* monoclinic ScHf5P6 (C2/m, No. 12): r2SCAN plasma frequency 5.65 eV, rms Fermi velocity 7.74 ×10⁵ m/s, resistivity times mean free path 12.5 ×10⁻¹⁶ Ω m², lowest plasma frequency 5.12 eV, highest plasma frequency 5.92 eV, resistivity times mean free path along best axis 11.4 ×10⁻¹⁶ Ω m²
* Y2Ni3AgGe4 (P-4m2): r2SCAN plasma frequency 4.93 eV, rms Fermi velocity 6.19 ×10⁵ m/s, resistivity times mean free path 12.8 ×10⁻¹⁶ Ω m², lowest plasma frequency 4.12 eV, highest plasma frequency 5.29 eV, resistivity times mean free path along best axis 10.9 ×10⁻¹⁶ Ω m²
* orthorhombic LiAu5 (Cmmm, No. 65): r2SCAN plasma frequency 6.83 eV, rms Fermi velocity 10.9 ×10⁵ m/s, resistivity times mean free path 12.4 ×10⁻¹⁶ Ω m², lowest plasma frequency 6.58 eV, highest plasma frequency 7.05 eV, resistivity times mean free path along best axis 11.8 ×10⁻¹⁶ Ω m²
* monoclinic Ni3Te2 (P21/m, No. 11): r2SCAN plasma frequency 3.13 eV, rms Fermi velocity 3.03 ×10⁵ m/s, resistivity times mean free path 16.2 ×10⁻¹⁶ Ω m², lowest plasma frequency 2.44 eV, highest plasma frequency 3.59 eV, resistivity times mean free path along best axis 12.2 ×10⁻¹⁶ Ω m²
* rhombohedral Y4ScIn3 (R-3m, No. 166): r2SCAN plasma frequency 1.39 eV, rms Fermi velocity 1.65 ×10⁵ m/s, resistivity times mean free path 46.7 ×10⁻¹⁶ Ω m², lowest plasma frequency 1.24 eV, highest plasma frequency 1.45 eV, resistivity times mean free path along best axis 42.8 ×10⁻¹⁶ Ω m²
* hexagonal Sc2Ir12P7 (P-6, No. 174): r2SCAN plasma frequency 2.08 eV, rms Fermi velocity 2.36 ×10⁵ m/s, resistivity times mean free path 30.7 ×10⁻¹⁶ Ω m², lowest plasma frequency 1.74 eV, highest plasma frequency 2.64 eV, resistivity times mean free path along best axis 18.1 ×10⁻¹⁶ Ω m²
* orthorhombic ZrCo6Ga5 (Cmmm, No. 65): r2SCAN plasma frequency 3.65 eV, rms Fermi velocity 4.64 ×10⁵ m/s, resistivity times mean free path 17.8 ×10⁻¹⁶ Ω m², lowest plasma frequency 2.00 eV, highest plasma frequency 4.46 eV, resistivity times mean free path along best axis 12.1 ×10⁻¹⁶ Ω m²
* Sr2RhAgN (P4/mmm): r2SCAN plasma frequency 4.52 eV, rms Fermi velocity 6.62 ×10⁵ m/s, resistivity times mean free path 17.0 ×10⁻¹⁶ Ω m², lowest plasma frequency 2.84 eV, highest plasma frequency 6.71 eV, resistivity times mean free path along best axis 8.41 ×10⁻¹⁶ Ω m²
* orthorhombic Sc11Pd4Ga9 (Cmmm, No. 65): r2SCAN plasma frequency 2.78 eV, rms Fermi velocity 3.30 ×10⁵ m/s, resistivity times mean free path 24.1 ×10⁻¹⁶ Ω m², lowest plasma frequency 1.60 eV, highest plasma frequency 4.04 eV, resistivity times mean free path along best axis 13.1 ×10⁻¹⁶ Ω m²
* CaFe4B4 (P42/n): r2SCAN plasma frequency 0.73 eV, rms Fermi velocity 1.36 ×10⁵ m/s, resistivity times mean free path 137 ×10⁻¹⁶ Ω m², lowest plasma frequency 0.61 eV, highest plasma frequency 0.93 eV, resistivity times mean free path along best axis 93.7 ×10⁻¹⁶ Ω m²
* tetragonal CuAg4In (P4/mmm, No. 123): r2SCAN plasma frequency 8.12 eV, rms Fermi velocity 12.3 ×10⁵ m/s, resistivity times mean free path 9.58 ×10⁻¹⁶ Ω m², lowest plasma frequency 7.77 eV, highest plasma frequency 8.29 eV, resistivity times mean free path along best axis 9.03 ×10⁻¹⁶ Ω m²
* Ti2RhGe2 (P4/mbm): r2SCAN plasma frequency 1.91 eV, rms Fermi velocity 2.09 ×10⁵ m/s, resistivity times mean free path 30.9 ×10⁻¹⁶ Ω m², lowest plasma frequency 1.36 eV, highest plasma frequency 2.70 eV, resistivity times mean free path along best axis 15.3 ×10⁻¹⁶ Ω m²
* orthorhombic SrCdGe (Pnma, No. 62): r2SCAN plasma frequency 1.06 eV, rms Fermi velocity 3.41 ×10⁵ m/s, resistivity times mean free path 167 ×10⁻¹⁶ Ω m², lowest plasma frequency 0.82 eV, highest plasma frequency 1.24 eV, resistivity times mean free path along best axis 130 ×10⁻¹⁶ Ω m²
* orthorhombic Zr2Zn2Sn (Cmmm, No. 65): r2SCAN plasma frequency 3.08 eV, rms Fermi velocity 3.79 ×10⁵ m/s, resistivity times mean free path 22.6 ×10⁻¹⁶ Ω m², lowest plasma frequency 2.77 eV, highest plasma frequency 3.56 eV, resistivity times mean free path along best axis 19.5 ×10⁻¹⁶ Ω m²
* tetragonal La2MgCo (P4/mmm, No. 123): r2SCAN plasma frequency 4.04 eV, rms Fermi velocity 5.20 ×10⁵ m/s, resistivity times mean free path 16.3 ×10⁻¹⁶ Ω m², lowest plasma frequency 3.21 eV, highest plasma frequency 4.40 eV, resistivity times mean free path along best axis 13.7 ×10⁻¹⁶ Ω m²
* monoclinic La3Rh2Ge4 (C2/m, No. 12): r2SCAN plasma frequency 2.89 eV, rms Fermi velocity 3.50 ×10⁵ m/s, resistivity times mean free path 22.4 ×10⁻¹⁶ Ω m², lowest plasma frequency 2.03 eV, highest plasma frequency 3.60 eV, resistivity times mean free path along best axis 15.6 ×10⁻¹⁶ Ω m²